First-principles data

| compound | space group | case | functional | result |
|---|---|---|---|---|
| In3Al3P5Sb | P3m1 | +3% biaxial strain in the (10-10) plane | MACE-MPA-0 (machine-learned potential) | strain-induced change in total energy 16.11 meV per atom; mean biaxial stress (tension positive) 3.377 GPa |
| Pb3Be3S2Se4 | Cm | +1.5% uniaxial strain along [010], other dimensions held | PBEsol+D3(BJ) | strain-induced change in total energy 1.177 meV per atom; σ (uniaxial, tension positive) 1.112 GPa |
| BaBF₅ | Pmn2₁ | +1.5% biaxial strain in (001), no Poisson relaxation | DFT (PBEsol) | strain-induced change in total energy 1.217 meV per atom; mean biaxial stress (tension positive) 1.498 GPa |
| ramsdellite titanium dioxide | Pnma | under biaxial strain of -1% in the (100) plane | r2SCAN meta-GGA | strain-induced change in total energy 1.818 meV per atom; mean biaxial stress (tension positive) -2.590 GPa |